First-principles data

When the reaction Si-N + HF → Si-F + H-N of one molecule with one Si-N bond in hydrogenated a-SiCN containing 39 atom % H (Si36N22C28H54 supercell) (at one 1.76 Å bond picked for a low transition state, with the attacked Si bonded to 1 H, 1 N and 2 C, and the leaving N to 3 Si at angles of 106° and 117° to the bond, with the molecule beside it, before it reacts) is calculated with r2SCAN+rVV10 (remark: the glass is a bond-switching model), the Bader charge of the attacked Si is 2.82 e, the Bader charge of the leaving N is -2.26 e, the Bader charge of the molecule's F is -0.80 e and the Bader charge of the transferred H is 0.70 e. We ran r2SCAN+rVV10 on the reaction Si-CH3 + HBr → Si-Br + CH4 of one molecule with one Si-CH3 bond in organosilicate glass (SiCOH) with CH3/Si = 2/3 (Si27C18O45H54 model) (product geometry after breaking one typical 1.85 Å bond that joined the target Si (neighbors: 3 O, 1 C) to the leaving C (neighbors: 3 H, 1 Si, angles to this bond 108°, 112° and 113°)) (remark: the glass is a bond-switching model) and found that its Bader charge of the attacked Si is 3.16 e and its Bader charge of the molecule's Br is -0.70 e. When the reaction Si-H + H2O → Si-OH + H2 of one molecule with one Si-H bond in hydrogenated amorphous silicon carbide (SiC:H) with 42% H (modelled as Si40C44H60) (at one 1.48 Å bond picked as typical, with the attacked Si bonded to H at 1.48, C at 1.87, C at 1.89 and C at 1.90 Å, and the leaving H to 1 Si, in the product) is calculated with r2SCAN+rVV10 (remark: the glass is a bond-switching model), the Bader charge of the attacked Si is 2.88 e and the Bader charge of the molecule's O is -1.46 e.